Simulation summary

O vacancy near the amorphous Al$_2$O$_3$/amorphous SiO$_2$ interface, 1.2 Å from interface 1 in a-Al$_2$O$_3$, coordinated by 3 Al by DFT-r2SCAN (remark: one site in one model; a nearby site is lower; a lower state of another sort isn't counted; includes a wider rearrangement of the stack; a lower structure may be missing; the same calculation in HSE06 missed its lab check) → transition level above valence band of amorphous Al2O3 (+2/0) 2.81 eV